DFT results

At the DFT-r2SCAN level, an O atom (bonded to 2 In, 1 Ga and 1 Zn; 2.86 Å from the defect) at an O vacancy holding one H (charge +1; as H on metal; the missing O was bonded to 2 In and 1 Ga; nearest metals Ga at 1.8 Å, In at 2.3 Å, In at 2.4 Å, Ga at 3.3 Å and Zn at 3.4 Å) in InGaZnO₄ (amorphous, low density, 4.75 g/cm³) (remark: not checked against measurements; a learned potential made the glass; without the cell's charged background, about 0.2 eV higher per unit of positive charge; with the core hole its sign may differ) shows an initial-state O 1s binding-energy shift (relative to its element's mean in the defect-free film) of 0.69 eV and an initial-state O 1s binding-energy shift (relative to the same atom without the defect) of 0.08 eV.
According to harmonic transition-state theory on RPBE//rev-vdW-DF2, the elementary step MoNI₃* → MoI₃* + N* over Mo/N-terminated β-Mo₂N(001) (remark: the program warned about an electronic state; the barrier may be far too high, as the path may not begin at the reactant's lowest pose; only an estimate, as no saddle converged) has a log10 of the forward rate constant in s⁻¹ (200 °C) of 1.1, a log10 of the forward rate constant in s⁻¹ (300 °C) of 3.1 and a log10 of the forward rate constant in s⁻¹ (400 °C) of 4.6.